{"formula": "Zn2BiSbO6", "sg": "R-3", "xc": "PET-OMat-S (machine-learned potential)", "elastic constant C44 [GPa]": 45.26, "Poisson's ratio (Hill average)": 0.345, "longitudinal speed of sound in a polycrystal [km/s]": 5.309, "transverse speed of sound in a polycrystal [km/s]": 2.586, "elastic Debye temperature [K]": 362.4}
{"formula": "Ta5Mo2", "sg": "R-3m, #166", "xc": "PET-OMat-S (machine-learned potential)", "elastic constant C44 [GPa]": 60.04, "Poisson's ratio (Hill average)": 0.385, "longitudinal speed of sound in a polycrystal [km/s]": 4.277, "transverse speed of sound in a polycrystal [km/s]": 1.851, "elastic Debye temperature [K]": 240.0}
{"formula": "Mg2RuIn", "sg": "P63/mmc, #194", "xc": "PET-OMAD-S (machine-learned potential)", "elastic constant C44 [GPa]": 28.37, "Poisson's ratio (Hill average)": 0.341, "longitudinal speed of sound in a polycrystal [km/s]": 4.596, "transverse speed of sound in a polycrystal [km/s]": 2.256, "elastic Debye temperature [K]": 282.8}
{"formula": "TlNiAlF6", "sg": "P312, #149", "xc": "r²SCAN", "elastic constant C44 [GPa]": 14.32, "largest spin moment on one atom [μB]": 1.757, "Poisson's ratio (Hill average)": 0.335, "longitudinal speed of sound in a polycrystal [km/s]": 3.872, "transverse speed of sound in a polycrystal [km/s]": 1.930, "elastic Debye temperature [K]": 260.0}
{"formula": "Ru7Pt", "sg": "P-6m2, #187", "xc": "GFN1-xTB (tight binding)", "elastic constant C44 [GPa]": 30.17, "Poisson's ratio (Hill average)": 0.332, "longitudinal speed of sound in a polycrystal [km/s]": 4.667, "transverse speed of sound in a polycrystal [km/s]": 2.340, "elastic Debye temperature [K]": 319.1}
{"formula": "In2SnO", "sg": "P63/mmc, #194", "xc": "MACE-MPA-0 (machine-learned potential)", "elastic constant C44 [GPa]": 8.31, "Poisson's ratio (Hill average)": 0.407, "longitudinal speed of sound in a polycrystal [km/s]": 3.057, "transverse speed of sound in a polycrystal [km/s]": 1.211, "elastic Debye temperature [K]": 146.2}
{"formula": "Ag7Pt2", "sg": "I4/mmm, #139", "xc": "EAM (force field)", "elastic constant C44 [GPa]": 48.93, "Poisson's ratio (Hill average)": 0.353, "longitudinal speed of sound in a polycrystal [km/s]": 3.623, "transverse speed of sound in a polycrystal [km/s]": 1.727, "elastic Debye temperature [K]": 228.3}
{"formula": "In3Al3As2Sb4", "sg": "P3m1, #156", "xc": "r²SCAN", "elastic constant C44 [GPa]": 23.29, "Poisson's ratio (Hill average)": 0.277, "Vickers hardness (empirical estimate) [GPa]": 4.240, "longitudinal speed of sound in a polycrystal [km/s]": 4.317, "transverse speed of sound in a polycrystal [km/s]": 2.397, "elastic Debye temperature [K]": 255.6}
{"formula": "MgAu2CoC", "sg": "P4/mmm, #123", "xc": "SevenNet-l3i5 (machine-learned potential)", "elastic constant C44 [GPa]": 27.05, "Poisson's ratio (Hill average)": 0.413, "longitudinal speed of sound in a polycrystal [km/s]": 4.648, "transverse speed of sound in a polycrystal [km/s]": 1.786, "elastic Debye temperature [K]": 248.5}
{"formula": "Hf2GaAl3", "sg": "R-3m, #166", "xc": "PET-MAD-S 1.6 (machine-learned potential)", "elastic constant C44 [GPa]": 92.19, "Poisson's ratio (Hill average)": 0.194, "longitudinal speed of sound in a polycrystal [km/s]": 5.363, "transverse speed of sound in a polycrystal [km/s]": 3.305, "elastic Debye temperature [K]": 424.1}
{"formula": "Pt2Ag", "sg": "I4/mmm, #139", "xc": "PET-OMat-S (machine-learned potential)", "elastic constant C44 [GPa]": 57.80, "Poisson's ratio (Hill average)": 0.365, "longitudinal speed of sound in a polycrystal [km/s]": 3.797, "transverse speed of sound in a polycrystal [km/s]": 1.753, "elastic Debye temperature [K]": 232.3}
{"formula": "Ti2TaNbNi2Al10", "sg": "I4/mmm, #139", "xc": "MACE-MPA-0 (machine-learned potential)", "elastic constant C44 [GPa]": 76.07, "Poisson's ratio (Hill average)": 0.293, "longitudinal speed of sound in a polycrystal [km/s]": 6.620, "transverse speed of sound in a polycrystal [km/s]": 3.583, "elastic Debye temperature [K]": 481.4}
{"formula": "Ag5GaAs", "sg": "P4/mmm, #123", "xc": "PET-OMat-S (machine-learned potential)", "elastic constant C44 [GPa]": 29.60, "Poisson's ratio (Hill average)": 0.387, "longitudinal speed of sound in a polycrystal [km/s]": 3.335, "transverse speed of sound in a polycrystal [km/s]": 1.431, "elastic Debye temperature [K]": 180.3}
{"formula": "ZnCN2", "sg": "P63/mmc, #194", "xc": "PET-OMat-S (machine-learned potential)", "elastic constant C44 [GPa]": 13.51, "Poisson's ratio (Hill average)": 0.355}
{"formula": "HfIr", "sg": "P4/mmm, #123", "xc": "PET-OMat-S (machine-learned potential)", "elastic constant C44 [GPa]": 60.72, "Poisson's ratio (Hill average)": 0.371, "longitudinal speed of sound in a polycrystal [km/s]": 3.980, "transverse speed of sound in a polycrystal [km/s]": 1.801, "elastic Debye temperature [K]": 233.0}
{"formula": "AuNbN2", "sg": "R-3m, #166", "xc": "GGA-PBEsol", "elastic constant C44 [GPa]": 26.84, "Poisson's ratio (Hill average)": 0.352}
{"formula": "Rb2KCu3Sb2", "sg": "R-3m, #166", "xc": "MACE-MPA-0 (machine-learned potential)", "elastic constant C44 [GPa]": 7.09, "Poisson's ratio (Hill average)": 0.368, "longitudinal speed of sound in a polycrystal [km/s]": 2.588, "transverse speed of sound in a polycrystal [km/s]": 1.183, "elastic Debye temperature [K]": 126.1}
{"formula": "CoNiAg2", "sg": "P-6m2, #187", "xc": "SevenNet-l3i5 (machine-learned potential)", "elastic constant C44 [GPa]": 33.53, "Poisson's ratio (Hill average)": 0.364, "longitudinal speed of sound in a polycrystal [km/s]": 4.524, "transverse speed of sound in a polycrystal [km/s]": 2.089, "elastic Debye temperature [K]": 286.2}
{"formula": "RbMnBiCl6", "sg": "P312, #149", "xc": "GGA-PBEsol", "elastic constant C44 [GPa]": 6.44, "largest spin moment on one atom [μB]": 4.407, "magnetocrystalline anisotropy (positive for an easy axis) [meV/atom]": 0.019, "magnetocrystalline anisotropy per volume (positive for an easy axis) [MJ/m³]": 0.094, "orbital moment of the most magnetic element [μB]": 0.004, "Poisson's ratio (Hill average)": 0.331}
{"formula": "Sc2Rh4SnGe", "sg": "P4/nmm, #129", "xc": "HSE", "elastic constant C44 [GPa]": 90.73, "Poisson's ratio (Hill average)": 0.298, "longitudinal speed of sound in a polycrystal [km/s]": 5.635, "transverse speed of sound in a polycrystal [km/s]": 3.023, "elastic Debye temperature [K]": 403.2}
{"formula": "Zr3C", "sg": "P6322, #182", "xc": "GGA-PBEsol", "elastic constant C44 [GPa]": 47.02, "Poisson's ratio (Hill average)": 0.316, "longitudinal speed of sound in a polycrystal [km/s]": 5.625, "transverse speed of sound in a polycrystal [km/s]": 2.916, "elastic Debye temperature [K]": 367.4}
{"formula": "VRuCoCd", "sg": "P4mm", "xc": "PET-OMat-S (machine-learned potential)", "elastic constant C44 [GPa]": 76.74, "Poisson's ratio (Hill average)": 0.315, "longitudinal speed of sound in a polycrystal [km/s]": 5.031, "transverse speed of sound in a polycrystal [km/s]": 2.617, "elastic Debye temperature [K]": 358.1}
{"formula": "LaZnSb", "sg": "P63/mmc, #194", "xc": "PET-MAD-S 1.6 (machine-learned potential)", "remark": "doubtful: it relaxed to a cell whose proportions differ from the given one's by over 8%", "elastic constant C44 [GPa]": 39.59, "Poisson's ratio (Hill average)": 0.288, "longitudinal speed of sound in a polycrystal [km/s]": 3.592, "transverse speed of sound in a polycrystal [km/s]": 1.960, "elastic Debye temperature [K]": 219.7}
{"formula": "MgBi2O6", "sg": "P-31m, #162", "xc": "GGA-PBEsol", "elastic constant C44 [GPa]": 46.85, "Poisson's ratio (Hill average)": 0.303, "longitudinal speed of sound in a polycrystal [km/s]": 4.651, "transverse speed of sound in a polycrystal [km/s]": 2.471, "elastic Debye temperature [K]": 350.5}